Computed values

chalcopyrite CdGeAs2 in I-42d, Sn substituting for Ge, 1 in 8; PW91 (remark: doubtful: the k-points may have missed a band edge, or a crossing of bands); computed largest spacing between adjacent energy levels near the Fermi level 0.212 eV; computed energy separation between the highest filled and lowest empty states 0.212 eV [experiment: undoped CdGeAs2 (I-42d): band gap 0.53 eV]
cubic Zn<sub>4</sub>SO<sub>3</sub> in No. 215, V<sub>O</sub>[0], 32-atom simulation cell; GGA-PBE; computed largest spacing between adjacent energy levels near the Fermi level 0.885 eV; computed energy separation between the highest filled and lowest empty states 0.885 eV